First-principles data

At the optB88-vdW level, In2Ga2SSe3 (space group P3m1) (ε_biax = -3% in the (0001) plane, all other strains zero) shows a calculated energy gap of 0.92 eV.

According to vdW-DF-cx, ordered PbS0.25Se0.75 (space group Pmm2) (remark: doubtful) has an E_f of -0.66 eV atom⁻¹.

According to PBEsol, Hf2Zr2NbC3N2 (space group Imm2) ((100) biaxial strain, ε = -1.5%) has a D(E) averaged from about 0.2 eV below to about 0.2 eV above EF of 0.260 states/eV per atom, an energy relative to the unstrained structure of 10.12 meV/atom and an avg. in-plane stress (+ = tension) of -9.246 GPa.

According to LDA, Nb2Mo2Se5Te3 (space group Pm) (remark: doubtful: it includes the strain energy of another functional's geometry) has an E_f of -0.64 eV atom⁻¹.